DFT results

Boltzmann equation in PET-MAD, on a structure that the potential relaxed and DFT didn't predicts that cubic calcium pyrotantalate (Ca2Ta2O7) (Fd-3m, No. 227) (temperature: 300) has an orientationally averaged κph at T = 300 K from the BTE with MLIP force constants of 3.34 W/(m K), a maximum directional lattice thermal conductivity κ_lat at T = 300 K (BTE with MLIP force constants) of 3.34 W/(m K), a min. principal κL (300 K, BTE, MLIP) of 3.34 W/(m K), a highest-to-lowest directional ratio of lattice thermal conductivity κl at 300 K obtained by solving the BTE with a machine learning potential (MLP) of 1.00, a Tr(κL)/3 of the isotope-pure crystal at 300 K from the phonon Boltzmann equation with an ML interatomic potential of 3.35 W/(m K) and an average fractional linewidth Γ/ω at T = 300 K from the phonon BTE with an ML potential of 3.77 %.